Computed values

We ran SevenNet-0 (machine-learned potential) on Hf<sub>5</sub>VC<sub>6</sub> in C2/m and found that its formation energy is -0.84 eV/atom.